## Rb2Cd2OSe2 [C2/m, no. 12], (010)-oriented surface, thickness t = 8.5 Å
HSE06 results
ionization potential (IP): 4.98 eV

## Heusler MnCo2Si [Fm-3m], Zn substituting for Co, 1 in 16
PBEsol results
substitution energy E_sub: 1.64 eV

## La2Ir2Cu [C2/m, no. 12], neutral antisite Cu on the Ir sublattice, simulation box of 30 atoms
r2SCAN results
average outward movement of the atoms coordinating the defect site: 0.002 Å
largest displacement of a host atom: 0.200 Å

## PdSe6I2 [P-1, no. 2], atomically thin sheet, 1L nanosheet
HSE03 results
CBM depth below vacuum: 4.22 eV